Calculations on thermal Ru ALD on Ru(10-15) (Ru(acac)3 + N2H4) (doses: 10 Pa for 2 s then 100 Pa for 10 s, with 5 s purges, acac: acetylacetonate) with a mean-field microkinetic model on RPBE//rev-vdW-DF2 (worse than guessing on published processes) (remark: this model missed its lab check; every site acts as a step edge in the model; the precursor already loosens a ligand as it lands; the model has no sink for the precursor's carbon, so any that stays limits growth; no sign that the precursor is stable) yield an upper temperature limit of the ALD window (scanned from 50 to 400 °C) of 400 °C.